Simulation summary

We ran r²SCAN+DMFT at 600 K with a fixed double counting on MoW7 (R-3m, rhombohedral) and found that its relative DMFT spectral weight of the magnetic ions at the poorer gap edge (taken as 0 for no gap or a gap set by a wide band) is 0.00 %.
When CrLuO4 (I41/amd, tetragonal) (double counting: following, kelvin: 600) is calculated with r²SCAN+DMFT at 600 K, the relative DMFT spectral weight of the magnetic ions at the poorer gap edge (taken as 0 for no gap or a gap set by a wide band) is 0.00 %.
We ran PBEsol+DMFT at 600 K with a fixed double counting on ZrTi3N4 (Cmmm) and found that its relative DMFT spectral weight of the magnetic ions at the poorer gap edge (taken as 0 for no gap or a gap set by a wide band) is 0.00 %.
When CGeMn3 (R-3m, rhombohedral) (double counting: fixed, bands: pbesol, kelvin: 600) is calculated with PBEsol+DMFT at 600 K with a fixed double counting, the relative DMFT spectral weight of the magnetic ions at the poorer gap edge (taken as 0 for no gap or a gap set by a wide band) is 0.00 % and the DMFT average long-lived local moment per Mn atom is 1.23 μB.